Crystal & System & Method & Remark & Result \\
\hline
aqueous cleavage of the Si-N bond of Si(OSi(OH)3)(OH)2-NHSiH3 (a cluster model of nitride with silica on it) by HO2⁻ (keeping its O-O bond) & associative attack at 1 molar etchant, with 3 more water molecules included explicitly & r2SCAN-D4/SMD//B3LYP-D4 & this method missed its lab check; ωB97M-V's Si-N barriers are far below those from measured etch rates & Δ‡G at 25 °C (greatest increase from the reactants or any preceding local minimum) 37.2 kJ mol⁻¹; log10 of the per-bond transition state theory rate in s⁻¹ at 25 °C in 1 M etchant 6.3 \\
the aqueous cleavage of the Si-O bond of SiF3-OAl(OH)2(H2O) (a cluster model of a silicate of Al) by OH⁻ & 3 further explicit waters, etchant at 1 mol/L, associative path & ωB97M-V/C-PCM//B3LYP-D4 & this method missed its lab check; rough, as its top isn't a saddle; the metal has fewer neighbors than in many solids, so may react far more easily than its film; the metal may hold too few waters; forms with a further bridge, which can be much lower, were left out & Δ‡G at 25 °C (greatest increase from the reactants or any preceding local minimum) 31.9 kJ mol⁻¹; log10 of the per-bond transition state theory rate in s⁻¹ at 25 °C in 1 M etchant 7.2 \\
the aqueous cleavage of the Si-N bond of Si(OSi(OH)3)(OH)2-NHSiH3 (a cluster model of nitride with silica on it) by OH⁻ with N(CH3)4⁺ & 3 further explicit waters, etchant at 1 mol/L, its parts already together, associative path & ωB97M-V/SMD//B3LYP-D4 & this method missed its lab check; ωB97M-V's Si-N barriers are far below those from measured etch rates & Δ‡G at 25 °C (greatest increase from the reactants or any preceding local minimum) 53.4 kJ mol⁻¹; log10 of the Eyring rate constant per bond (s⁻¹) at 25 °C and 1 M preassociated etchant 3.4 \\
Zr–O bond cleavage by F⁻ in the zirconium silicate cluster model Zr(OSiH3)2(OH)-OSiH3 in aqueous solution & plus 3 explicit H2O, etchant conc. 1 M, route beginning with attachment of the incoming group to the metal & LC-ωPBE-D3(BJ)/SMD//B3LYP-D4 & this method missed its lab check; the metal has fewer neighbors than in many solids, so may react far more easily than its film; the metal may hold too few waters; ωB97M-V's barriers on metals are below measured ones; forms with a further bridge, which can be much lower, were left out & Δ‡G at 25 °C (greatest increase from the reactants or any preceding local minimum) 52.0 kJ mol⁻¹; log10 of the per-bond transition state theory rate in s⁻¹ at 25 °C in 1 M etchant 3.7 \\
the aqueous cleavage of the Ti-O bond of Ti(OH)3-OTi(OH)3 (a cluster model of TiO2) by HF with H3O⁺ & 3 further explicit waters, etchant at 1 mol/L, its parts already together, an alternative to the lowest path found, a path on which the metal first binds the new group & ωB97M-V/SMD//B3LYP-D4 & this method missed its lab check; the metal has fewer neighbors than in many solids, so may react far more easily than its film; the metal may hold too few waters; ωB97M-V's barriers on metals are below measured ones; forms with a further bridge, which can be much lower, were left out & Δ‡G at 25 °C (greatest increase from the reactants or any preceding local minimum) 57.3 kJ mol⁻¹ \\
Ti–O bond cleavage in TiF3-OTi(OH)3 (a cluster model of TiO2) by HF in aqueous solution & plus 3 explicit H2O, etchant conc. 1 M, route beginning with attachment of the incoming group to the metal & ωB97M-V/SMD//B3LYP-D4 & this method missed its lab check; the metal has fewer neighbors than in many solids, so may react far more easily than its film; the metal may hold too few waters; ωB97M-V's barriers on metals are below measured ones; forms with a further bridge, which can be much lower, were left out & Δ‡G at 25 °C (greatest increase from the reactants or any preceding local minimum) 54.6 kJ mol⁻¹; log10 of the per-bond transition state theory rate in s⁻¹ at 25 °C in 1 M etchant 3.2 \\
W–O bond cleavage in WO2(OH)-OWO2OH (a cluster model of WO3) by H2SO4 in aqueous solution & via initial addition of the incoming ligand to the metal, 1 M etchant as a preformed complex, 3 added explicit waters & ωB97M-V/SMD//B3LYP-D4 & this method missed its lab check; the metal has fewer neighbors than in many solids, so may react far more easily than its film; the metal may hold too few waters; ωB97M-V's barriers on metals are below measured ones; forms with a further bridge, which can be much lower, were left out & Δ‡G at 25 °C (greatest increase from the reactants or any preceding local minimum) 36.4 kJ mol⁻¹; log10 of the Eyring rate constant per bond (s⁻¹) at 25 °C and 1 M preassociated etchant 6.4 \\
two-HF cleavage of the B-O bond of the BSG cluster B(OH)F-OSi(OH)3, aqueous phase & associative route in 1 M pre-associated etchant with 3 extra explicit solvent waters & PBE0-D3(BJ)/SMD//B3LYP-D4 & this method missed its lab check; rough, as its top isn't a saddle; a lower path may exist & Δ‡G at 25 °C (greatest increase from the reactants or any preceding local minimum) 43.1 kJ mol⁻¹; log10 of the Eyring rate constant per bond (s⁻¹) at 25 °C and 1 M preassociated etchant 5.2 \\
Si-O scission by HF2⁻(aq) in Si(C2H5)(CH3)2-OSiH3 (silylated oxide/low-k cluster model) & 3 additional explicit water molecules, 1 M etchant, direct pathway without an adduct, not the lowest path found & LC-ωPBE-D3(BJ)/SMD//B3LYP-D4 & this method missed its lab check & Δ‡G at 25 °C (greatest increase from the reactants or any preceding local minimum) 96.8 kJ mol⁻¹ \\
W-N scission by HF at an oxidized W nitride surface (aqueous, cluster model WO2(OH)-NHWO2OH) & plus 3 explicit H2O, etchant conc. 1 M, route beginning with attachment of the incoming group to the metal & r2SCAN-D4/SMD//B3LYP-D4 & this method missed its lab check; the metal has fewer neighbors than in many solids, so may react far more easily than its film; the metal may hold too few waters; ωB97M-V's barriers on metals are below measured ones; forms with a further bridge, which can be much lower, were left out & Δ‡G at 25 °C (greatest increase from the reactants or any preceding local minimum) 10.0 kJ mol⁻¹; log10 of the per-bond transition state theory rate in s⁻¹ at 25 °C in 1 M etchant 11.0 \\
the aqueous cleavage of the Si-Si bond of Si(OH)3-SiH2PH2 (a cluster model of phosphorus-doped silicon) by water & 3 further explicit waters, in pure water, associative path & PBE0-D3(BJ)/SMD//B3LYP-D4 & this method missed its lab check & Δ‡G at 25 °C (greatest increase from the reactants or any preceding local minimum) 91.8 kJ mol⁻¹; log10 of the per-bond transition state theory rate in s⁻¹ at 25 °C in pure H2O -3.3 \\
the aqueous cleavage of the Zn-O bond of Zn(OH)(H2O)2-OIn(OH)2(H2O) (a cluster model of an oxide of In, Ga, Zn or Sn, such as IGZO or ITO) by HF2⁻ & 3 further explicit waters, etchant at 1 mol/L, a path on which the metal first binds the new group & PBE0-D3(BJ)/SMD//B3LYP-D4 & this method missed its lab check; the metal has fewer neighbors than in many solids, so may react far more easily than its film; the metal may hold too few waters; ωB97M-V's barriers on metals are below measured ones; forms with a further bridge, which can be much lower, were left out & effective activation Gibbs energy at 25 °C (maximum rise above the lowest preceding minimum, reactants and off-path minima included) 35.5 kJ mol⁻¹; log10 of the per-bond transition state theory rate in s⁻¹ at 25 °C in 1 M etchant 6.6 \\